We ran SevenNet-l3i5 (machine-learned potential) on CrMoCN (P3m1) and found that its min. optical phonon freq. at Γ (imag. as negative) is 123.2 cm-1.

We ran PET-OMat-S (machine-learned potential) on Ni2GeSi (Pmc21) and found that its min. optical phonon freq. at Γ (imag. as negative) is 121.2 cm-1.

When CdHgZnS3 (P3m1) is calculated with GGA-PBEsol, the min. optical phonon freq. at Γ (imag. as negative) is 25.81 cm-1.

When SnGeSi4 (Cm) is calculated with PET-OMAD-S (machine-learned potential), the min. optical phonon freq. at Γ (imag. as negative) is 72.90 cm-1.

We ran GGA-PBEsol on zinc zirconate (R3c) and found that its min. optical phonon freq. at Γ (imag. as negative) is 89.60 cm-1 and its mean high-frequency relative permittivity is 5.037.

We ran GGA-PBEsol on Pb3Sn2Se2Te3 (Imm2) and found that its min. optical phonon freq. at Γ (imag. as negative) is -60.64 cm-1.

When GaAl4As5 (I-4) is calculated with GGA-PBEsol, the min. optical phonon freq. at Γ (imag. as negative) is 97.48 cm-1.

When Mo3S4Te2 (Cm) is calculated with MACE-MPA-0+D3(BJ) (machine-learned potential), the min. optical phonon freq. at Γ (imag. as negative) is 95.65 cm-1.

We ran GGA-PBE on Hg2SSe (P3m1) and found that its min. optical phonon freq. at Γ (imag. as negative) is 22.71 cm-1.

We ran PET-OMat-S+D3(BJ) (machine-learned potential) on Mg2ZnCl6 (C2/m) and found that its min. optical phonon freq. at Γ (imag. as negative) is 73.21 cm-1.

When HfGeO4 (Cmmm) is calculated with GGA-PBE, the min. optical phonon freq. at Γ (imag. as negative) is 135.4 cm-1.

We ran SevenNet-l3i5 (machine-learned potential) on Sc3InAlN5 (I4mm) and found that its min. optical phonon freq. at Γ (imag. as negative) is -181.6 cm-1.

When TiSnS2Se2 (P2/m) is calculated with DFT-LDA, the min. optical phonon freq. at Γ (imag. as negative) is 48.85 cm-1.

We ran EAM (force field) on AgCu (R-3m) and found that its min. optical phonon freq. at Γ (imag. as negative) is 90.27 cm-1.

We ran GGA-PBE on W4GaS8 (F-43m) and found that its min. optical phonon freq. at Γ (imag. as negative) is 73.59 cm-1.

We ran GGA-PBE on AuInSn (C2/m) and found that its min. optical phonon freq. at Γ (imag. as negative) is 23.40 cm-1.